{"compound": "amorphous InGaZnO4 with a surface OH density of 6.9 nm⁻²", "system": "surface O atom (bonded to H and Ga, and to Si of the adsorbate; donating an H bond to O; 0.2 Å above the adsorbate-free surface's top heavy atom) beside intact adsorbed trisilylamine, at a coverage of 0.86/nm²", "method": "r²SCAN+rVV10", "remark": "one small patch, and a learned potential made the glass; the surface is metastable, as it has a lower form; at best metastable, as a reacted form is lower", "bond length O-H [Å]": 0.99, "bond length O-Ga [Å]": 1.82, "bond length O-Si (to the adsorbate) [Å]": 2.00, "hydrogen-bond length from H to its acceptor (donated to O) [Å]": 1.77}
{"compound": "amorphous Al2O3 with a surface OH density of 7.2 nm⁻²", "system": "surface O atom (bonded to H and 2 Al; donating an H bond to O; 2.5 Å below the adsorbate-free surface's top heavy atom) beside intact adsorbed AlCl3, at a coverage of 0.90/nm²", "method": "r²SCAN+rVV10", "remark": "one small patch, and a learned potential made the glass; the surface is metastable, as it has a lower form; a bond of the surface opens", "bond length O-H [Å]": 1.00, "shortest bond length O-Al [Å]": 1.78, "longest bond length O-Al [Å]": 1.80, "hydrogen-bond length from H to its acceptor (donated to O) [Å]": 1.70}
{"compound": "monoclinic HfO2(-111) hydroxylated to 2.3 bridged and 2.3 terminal OH groups/nm²", "system": "surface O atom (bonded to H and Hf, and to Ga of the adsorbate; accepting an H bond from O; 0.1 Å above the adsorbate-free surface's top heavy atom) beside intact adsorbed GaEt3, at a coverage of 0.76/nm²", "method": "r²SCAN+rVV10", "bond length O-H [Å]": 0.97, "bond length O-Hf [Å]": 2.13, "bond length O-Ga (to the adsorbate) [Å]": 2.08, "hydrogen-bond length from H to its acceptor (accepted from O) [Å]": 1.95}
{"compound": "amorphous SiO2 with a surface OH density of 4.1 nm⁻²", "system": "surface O atom (bonded to H and Si, and to In of the adsorbate; donating an H bond to O; 0.3 Å below the adsorbate-free surface's top heavy atom) beside intact adsorbed InCl3, at a coverage of 0.69/nm²", "method": "r²SCAN+rVV10", "remark": "one small patch, and a learned potential made the glass; the surface is metastable, as it has a lower form", "bond length O-H [Å]": 1.01, "bond length O-Si [Å]": 1.66, "bond length O-In (to the adsorbate) [Å]": 2.19, "hydrogen-bond length from H to its acceptor (donated to O) [Å]": 1.61}
{"compound": "bare NiAl(110)", "system": "O atom (bonded to H and C, and to Al of the surface; donating an H bond to O) of intact adsorbed hexafluoroacetylacetone (enol), coverage 1.08 per nm²", "method": "r²SCAN+rVV10", "bond length O-H [Å]": 1.00, "bond length O-C [Å]": 1.48, "bond length O-Al (to the surface) [Å]": 1.89, "hydrogen-bond length from H to its acceptor (donated to O) [Å]": 1.71, "height above the adsorbate-free surface's top heavy atom [Å]": 1.8}
{"compound": "silicon (100) surface (2×1) whose dimers each carry one hydrogen atom and one OH group, with all the groups on the same side of the row", "system": "O atom (in a molecule with no bond to the surface; bonded to H and C; accepting an H bond from O, donating an H bond to O) of intact adsorbed MeOH, at a coverage of 0.85/nm²", "method": "r²SCAN+rVV10", "bond length O-H [Å]": 0.98, "bond length O-C [Å]": 1.43, "hydrogen-bond length from H to its acceptor (accepted from O) [Å]": 1.65, "hydrogen-bond length from H to its acceptor (donated to O) [Å]": 1.78, "height above the adsorbate-free surface's top heavy atom [Å]": 1.4}
{"compound": "Ge(100)-(2×1), with one OH and one H on each dimer, and every OH on the same side of the row", "system": "surface O atom (bonded to H and Ge, and to Si of the adsorbate; donating an H bond to Cl; level with the adsorbate-free surface's top heavy atom) beside reacted SiMe3Cl (split into C3H9Si (on O) and Cl (with no bond to the surface)), coverage 0.78 per nm²", "method": "r²SCAN+rVV10", "remark": "other products may be lower", "bond length O-H [Å]": 1.07, "bond length O-Ge [Å]": 1.91, "bond length O-Si (to the adsorbate) [Å]": 1.73, "hydrogen-bond length from H to its acceptor (donated to Cl) [Å]": 1.73}
{"compound": "Mo(110)-(2×1) with 0.5 ML of O in threefold hollow sites", "system": "O atom (bonded to H and C, and to 2 Mo of the surface) of intact adsorbed hexafluoroacetylacetone (enol), at a coverage of 0.89/nm²", "method": "r²SCAN+rVV10", "remark": "at best metastable, as a reacted form is lower", "bond length O-H [Å]": 0.98, "bond length O-C [Å]": 1.46, "shortest bond length O-Mo (to the surface) [Å]": 2.21, "longest bond length O-Mo (to the surface) [Å]": 2.34, "height above the adsorbate-free surface's top heavy atom [Å]": 0.7}